Simulation summary

With DFT (r2SCAN), we obtain for W2Mo2B3 (Imm2) a bulk modulus B$_{0}$ of 322 GPa.